{"formula": "(1 0 0)-oriented Au3GaSn surface", "sg": "P2_1/m, No. 11", "case": "10.9 Å film", "xc": "r2SCAN+SOC", "work function [eV]": 4.62}
{"formula": "BaSc2S3", "sg": "P-3m1", "case": "(11-20) surface, 5.7 Å film", "xc": "optB88-vdW", "work function [eV]": 2.61}
{"formula": "FePt", "sg": "C2/m", "case": "(100) surface, 8.6 Å film", "xc": "r2SCAN", "work function [eV]": 4.89}
{"formula": "NbTe2", "sg": "P63/mmc", "case": "sheet, 3 layers", "xc": "HSE06+D3(BJ)", "work function [eV]": 4.74}
{"formula": "Hf4S", "sg": "P2/c", "case": "(001) surface, 11.4 Å film", "xc": "rMS-RPBEl", "work function [eV]": 3.03}
{"formula": "(1 0 0)-oriented Nb5TaW2 surface", "sg": "I4/mmm, No. 139", "case": "11.4 Å film", "xc": "HSE06", "work function [eV]": 4.68}
{"formula": "(1 0 0)-oriented Gd2InPd2 surface", "sg": "P4/mbm, No. 127", "case": "3.8 Å film", "xc": "PBEsol", "work function [eV]": 2.95}
{"formula": "(1 0 0)-oriented Cu3Ge surface", "sg": "I4/mmm, No. 139", "case": "3.7 Å film", "xc": "r2SCAN+SOC", "work function [eV]": 4.33, "experiment": "Cu3Ge (ε1, orthorhombic, Pmmn): work function = 4.47 eV (film, epitaxial on c-plane sapphire, average, calibrated against HOPG, KPFM)"}
{"formula": "(1 1 0)-oriented Nb8W surface", "sg": "I4/mmm, No. 139", "case": "6.9 Å film", "xc": "r2SCAN", "work function [eV]": 4.65}
{"formula": "(1 1 0)-oriented AgPdZn2 surface", "sg": "P4/mmm, No. 123", "case": "6.0 Å film", "xc": "r2SCAN", "work function [eV]": 4.46}
{"formula": "NbRh8", "sg": "I4/mmm", "case": "(110) surface, 11.4 Å film", "xc": "r2SCAN+SOC", "work function [eV]": 4.77}
{"formula": "(1 0 1)-oriented Co2CuPt3 surface", "sg": "P4/mmm, No. 123", "case": "10.4 Å film", "xc": "PBEsol", "work function [eV]": 4.86}
{"formula": "(1 0 0)-oriented FeGeRh2 surface", "sg": "I4/mmm, No. 139", "case": "4.0 Å film", "xc": "PBEsol+SOC", "work function [eV]": 4.73}
{"formula": "(10-10)-oriented In5PtY3 surface", "sg": "P-62m, No. 189", "case": "19.2 Å film", "xc": "LDA", "work function [eV]": 3.47}
{"formula": "(1 1 1)-oriented Ge2Pt surface", "sg": "Fm-3m, No. 225", "case": "10.4 Å film", "xc": "optB88-vdW", "work function [eV]": 4.49}
{"formula": "(1 1 0)-oriented CuMgNiY surface", "sg": "F-43m, No. 216", "case": "9.2 Å film", "xc": "LDA", "work function [eV]": 2.67}
{"formula": "(0 0 1)-oriented HfMo6Ta5 surface", "sg": "Immm, No. 71", "case": "13.6 Å film", "xc": "HSE06", "work function [eV]": 4.81}
{"formula": "(1 0 0)-oriented BiCoLa3 surface", "sg": "I4/mcm, No. 140", "case": "7.4 Å film", "xc": "WC", "work function [eV]": 1.53}
{"formula": "(1 1 0)-oriented AgRh2Si surface", "sg": "P4/mmm, No. 123", "case": "8.1 Å film", "xc": "HSE06", "work function [eV]": 4.83}
{"formula": "(1 1 0)-oriented Pd5Zn4Zr surface", "sg": "P4/mmm, No. 123", "case": "8.5 Å film", "xc": "r2SCAN", "work function [eV]": 4.41}
{"formula": "Ag2In5Sn", "sg": "Cm", "case": "(010) surface, 4.8 Å film", "xc": "r2SCAN", "work function [eV]": 4.12}
{"formula": "ScHfCu", "sg": "P4/nmm", "case": "(100) surface, 4.7 Å film", "xc": "WC", "work function [eV]": 3.05}
{"formula": "(0 1 0)-oriented Co2CuF8Sr surface", "sg": "Cmmm, No. 65", "case": "3.6 Å film", "xc": "PBEsol", "work function [eV]": 5.21}
{"formula": "(0 0 1)-oriented Ga3Mg2Pd2 surface", "sg": "C2/m, No. 12", "case": "18.6 Å film", "xc": "r2SCAN+SOC", "work function [eV]": 4.25}